Computed values

1. H interstitial in low-density amorphous InGaZnO4 (5.53 g/cm³), defect charge -1, H lying 2.47 Å from the closest O and bound to Zn at 1.62 and 1.76 Å and to In at 2.21 Å: DFT (r2SCAN) (remark: a learned potential made the glass; this method's wavenumbers just missed their lab check) highest harmonic vibrational frequency of H 1652 cm⁻¹, Bader net charge on hydrogen -0.46 e